DFT results

At the LAK on r2SCAN geometries level, an O atom (bonded to 1 Ga and 2 Zn; 3.61 Å from the defect) at interstitial H (charge -1; as a hydroxyl; nearest metals Zn at 2.5 Å, In at 2.6 Å, Zn at 2.6 Å, In at 3.0 Å and Zn at 3.0 Å) in low-density a-InGaZnO4 model with ρ = 4.75 g·cm⁻³ (remark: such values missed their lab check; a learned potential made the glass; it may ionize in a larger cell; metals trap two of the electrons, and in HSE06 such forms are almost never as stable as charge +1) shows a quadrupole coupling C_Q of ¹⁷O of 4.24 MHz.

At the DD-PBE0 on HSE06 geometries level, the C_Si-V_O associate in low quartz (silica) (q = -1, S = 1/2, approximately C1 symmetry) shows a net spin on all the C atoms of 0.72 electrons, a net spin on all the O atoms of 0.21 electrons and a net spin on all the Si atoms of 0.07 electrons.